With r²SCAN, we obtain for C4 Ta7 Zr1 in Pm an average Zr-site bond length (3 nearest neighbors) of 2.271 Å.